Simulation summary

Crystal; Symmetry; Case; Theory; Result; measured
NaTa₃N₄; P6₃/mmc, No. 194; -; r2SCAN; "density 11.49 g/cm³; cohesive energy 6.57 eV/atom; states at Fermi level 0.499 per eV per atom"; -
TiTaSe₄; P2/m, No. 10; -; rev-vdW-DF2; "density 6.93 g/cm³; energy above competing phases 1 meV/atom; states at Fermi level 0.42 per eV per atom"; -
Al6ON5Cl; Cc; -; r2SCAN+rVV10; "density 3.00 g/cm³; energy above competing phases 149 meV/atom; cohesive energy 5.66 eV/atom"; -
CuGeO3; P42/nmc; -; r2SCAN+U+rVV10; "density 5.45 g/cm³; energy above competing phases 67 meV/atom"; CuGeO3 (Pmma): density = 5.11 g/cm³
Zr₂Al₅Ge; Cmmm, No. 65; -; PBEsol; "density 4.73 g/cm³; energy above competing phases 2 meV/atom; states at Fermi level 0.21 per eV per atom"; -
BaMg₂Pt₃; P6/mmm, No. 191; -; r2SCAN; "density 10.60 g/cm³; energy above competing phases 98 meV/atom; cohesive energy 4.56 eV/atom; states at Fermi level 0.38 per eV per atom"; -
Ca2MnZr3O9; P-3; -; r2SCAN; "density 4.65 g/cm³; energy above competing phases 37 meV/atom; cohesive energy 6.70 eV/atom"; -
Th₃CN₂; P-3m1, No. 164; -; r2SCAN; "density 11.29 g/cm³; energy above competing phases 1 meV/atom; cohesive energy 7.15 eV/atom; states at Fermi level 0.37 per eV per atom"; -
TiNi₃Cu; P-3m1, No. 164; -; r2SCAN; "density 8.38 g/cm³; energy above competing phases 24 meV/atom; cohesive energy 4.84 eV/atom; states at Fermi level 0.19 per eV per atom"; -
NaTa₁₃Bi₂; P4/mmm, No. 123; -; r2SCAN+rVV10; "density 14.87 g/cm³; energy above competing phases 38 meV/atom; cohesive energy 7.18 eV/atom; states at Fermi level 0.98 per eV per atom"; -
Be₄PaN₄; I4/m, No. 87; -; r2SCAN; "density 7.01 g/cm³; energy above competing phases 138 meV/atom; cohesive energy 5.78 eV/atom"; -
NiTi2S4; P2/m; -; r2SCAN; "density 4.11 g/cm³; energy above competing phases 18 meV/atom; cohesive energy 5.02 eV/atom; states at Fermi level 0.36 per eV per atom"; -
Ag₂Ta₃Se₆; Cmc2₁, No. 36; NM calculation; r2SCAN; "density 8.45 g/cm³; cohesive energy 4.77 eV/atom; states at Fermi level 0.312 per eV per atom"; -
CsGaH₃; P-3m1, No. 164; -; r2SCAN; "density 3.15 g/cm³; cohesive energy 2.37 eV/atom"; -
Sr₂RhH₆; Fm-3m, No. 225; -; r2SCAN; "density 4.31 g/cm³; energy above competing phases -12 meV/atom; cohesive energy 3.21 eV/atom; states at Fermi level 0.15 per eV per atom"; -
ZrSiSb; P4/nmm; -; vdW-DF-cx; "density 6.67 g/cm³; energy above competing phases 6 meV/atom; states at Fermi level 0.35 per eV per atom"; -
Hf₃Co₂CuInSb₂; P3m1, No. 156; -; r2SCAN; "density 10.62 g/cm³; cohesive energy 4.95 eV/atom"; -
NbSe₂I₂; C2/m, No. 12; -; r2SCAN+rVV10; "density 5.54 g/cm³; energy above competing phases -27 meV/atom; cohesive energy 3.69 eV/atom"; -
LaAg5; P6/mmm; -; LDA; "density 9.52 g/cm³; states at Fermi level 0.51 per eV per atom"; -
MgThN2; R-3m; -; r2SCAN; "density 8.00 g/cm³; energy above competing phases 141 meV/atom; cohesive energy 5.62 eV/atom"; -
Hf₉AlSi₄; Fmmm, No. 69; -; r2SCAN; "density 11.19 g/cm³; energy above competing phases 36 meV/atom; cohesive energy 6.39 eV/atom; states at Fermi level 0.36 per eV per atom"; -
GeAs; P-6m2, No. 187; -; vdW-DF-cx; "density 5.20 g/cm³; energy above competing phases 31 meV/atom; states at Fermi level 0.09 per eV per atom"; GeAs (tetragonal high-pressure phase (distorted NaCl), quenched, I4mm): density = 6.1 g/cm³ (X-ray density)
GdO₂; C2/m, No. 12; -; r2SCAN+rVV10; "density 7.87 g/cm³; energy above competing phases -37 meV/atom; cohesive energy 6.52 eV/atom"; -
Fe(SO4)(OH); P-1; -; r2SCAN+U+rVV10; density 3.35 g/cm³; -